Calculated properties

* InGaZnO$_{4}$ (space group P2/m), native O interstitial, Ga and Zn ordered in rows, charge -2, atom: O with 1 Ga at 1.87 Å, 3 Zn at 1.97 to 2.19 Å and 1 O at 2.42 Å, part of the defect: r²SCAN ΔSCF (remark: such values missed their lab check) O 1s core-level binding energy shift relative to the average over O sites in the perfect crystal -2.23 eV, initial-state term of ΔE$_{B}$(O 1s) (reference: mean over O sites in the perfect lattice) -2.16 eV, core-hole screening component of the O 1s XPS chemical shift with respect to the mean over oxygen sites in the defect-free crystal -0.07 eV
* trisilylamine adsorbed on bare Cu(111), molecular adsorption, coverage 1.14 nm⁻²: r²SCAN+rVV10 (remark: this method missed its lab check) ΔE$_{ads}$ (negative means binding) -1.32 eV
* monoclinic HfO$_{2}$, Hf-site Ru, charge -1, spin 1/2, about C1 symmetry, nucleus: Ru with 6 O at 1.99 to 2.23 Å, part of the defect and with the most spin: HSE06 (remark: not checked against measurements; the sign means little, as η is near 1) ¹⁰¹Ru quadrupole coupling constant C$_{Q}$ 141 MHz, η$_{Q}$ 0.90
* bare Si(001) slab with the (2×1) reconstruction, band of the symmetric Si-Cl stretch of Cl bonded to Si (one mode per cell) at the reacting site after the step SiH2Cl2(g) → SiHCl2* + H* (at the two atoms of one dimer (bare Ge and bare Ge)), cell area 2.4 nm²: rev-vdW-DF2 (remark: the product may have lower forms) avg. bond length (stretching bonds) 2.068 angstrom
* bilayer of a-HfO$_{2}$ on top of a-SiO$_{2}$, Si atom (bonded to 3 O at 1.69 to 1.78 Å; 1.5 Å from the defect's centre; 2.1 Å into the amorphous SiO2 from the interface) at an O vacancy (charge -1; spin moment 1 μB; 3.1 Å into the amorphous SiO2 from the interface) in a stack: PBEsol ΔSCF on HSE06 geometries (remark: atoms' shifts narrowly missed their lab check; one small model of the interface; the frozen core made Si's shifts 12% too large in test molecules; not converged with the cell's size) Si 2p initial-state shift referenced to the same atom without the defect -1.56 eV
* amorphous SiO$_{2}$ bearing 4.1 fluorine atoms per square nanometer, reaction F* + BuSH → SBu* + HF (BuSH = butanethiol), 1.45 nm² surface unit cell, gas-phase pressure of 10 Pa: transition-state theory on rev-vdW-DF2//r²SCAN+rVV10 (remark: this method missed its lab check on sticking probabilities; one patch of a glass that a learned potential made; the slab has a lower form; with estimated vibrations) Arrhenius activation energy of the reaction from the adsorbed state at 250 °C 1.58 eV, log10(k/s⁻¹) from the adsorbed state at 250 °C -2.8, log10 of the rate constant of the reverse reaction in s⁻¹ at 250 °C 5.0, decadic logarithm of the reaction probability per incident molecule at 250 °C -15.5
* an isolated pair of neutral Ni and Rb atoms, lowest electronic state found: scalar-relativistic r²SCAN E$_{HOMO}$ at R = 0.25 Å -2.51 eV, E$_{HOMO}$ at R = 0.3 Å -3.31 eV, E$_{HOMO}$ at R = 0.35 Å -4.01 eV, E$_{HOMO}$ at R = 0.4 Å -5.17 eV, E$_{HOMO}$ at R = 0.45 Å -5.05 eV, E$_{HOMO}$ at R = 0.5 Å -3.68 eV
* HF-facilitated reaction of water with SiH$_{3}$-F that breaks the Si–F bond in aqueous solution, microsolvated by 3 extra waters, 1 mol/L etchant, associative route: ωB97M-V/SMD//B3LYP-D4 (remark: this method missed its lab check) maximum Gibbs energy rise from the reactants or any minimum to a later transition state at 25 °C 63.6 kJ mol⁻¹, log10(k$_{Eyring}$/s⁻¹) per bond at 25 °C with 1 mol/L etchant 1.7, log10 of the dilute-limit bimolecular TST rate constant per bond in M⁻¹ s⁻¹ at 25 °C 1.7